| Crystal | System | Theory | Imaginary-mode wavenumber (magnitude) [cm⁻¹] | net Hirshfeld charge on the first reactant moiety [e] |
|---|---|---|---|---|
| transition state of the gas-phase protolysis Rh(cod)Cp + N2H4 → Rh(NH2NH)(cod) + CpH | singlet path; cod: 1,5-cyclooctadiene | ωB97X-D3(BJ) | 639 | 0.09 |
| TS(IrCl(CO)₃ + Si₂H₆ → Ir(SiH₃)₂Cl(CO)₃, gas-phase oxidative addition) | via the spin-singlet route | ωB97X-D3(BJ) | 190 | 0.05 |